Simulation summary

| Compound | Space group | Case | Theory | Remark | Result |
|---|---|---|---|---|---|
| CrFe3Sb4(10-10) | P-3m1 | 3.4 Å film | PBEsol+SOC | - | computed bandgap energy 0.00 eV |
| MgScIr2Ga2 | P-3m1 | - | PET-OMat-S (machine-learned potential) | without LO-TO splitting | highest phonon wavenumber at q = 0 (without LO–TO splitting) 353 1/cm |
| K2MnCl4Br2 | I4/mmm | (101) surface, 5.7 Å film | HISS | doubtful: it includes the strain energy of another functional's geometry | surface energy per unit area 0.06 J/m² |
| Ga4N2PAs | Pm | neutral phosphorus monovacancy, 32-atom cell | BEEF-vdW | - | N(E) within ~0.4 eV of EF 0.102 states/eV per atom |
| YCu2Ga2(100) | P4/nmm | 8.1 Å film | DFT-LDA | - | E_vac − EF 4.34 eV |
| TaWGe2Si2(110) | P4/mmm | 11.6 Å film | r2SCAN meta-GGA | - | surface energy per unit area 2.06 J/m² |
| Rh3Sn | I4/mmm | (100) surface, 5.9 Å film | r2SCAN meta-GGA | - | average nearest-neighbor distance 2.672 Å; distance between the top and bottom atomic planes of the slab 4.381 Å; shortest interatomic distance d_min 2.635 Å |
| Ti4Co7Ge6 | Im-3m | gallium atom occupying a germanium lattice site, 1 in 12 | PET-OMAD-S (machine-learned potential) | - | substitution energy 0.43 eV |